Computed values

Q: What does r²SCAN with spin-orbit coupling give for Ir1 Li1 Sn1 Zr1 (No. 216)?
A: The share of Rashba's pattern in the conduction edge's spins in r2SCAN is 0.00 %, the share of the conduction edge's spins on one axis in r2SCAN is 50 %, the overall share of the conduction edge's spins on one axis in r2SCAN is 33 % and the valley splitting of the valence edge in r2SCAN is 0.000 meV.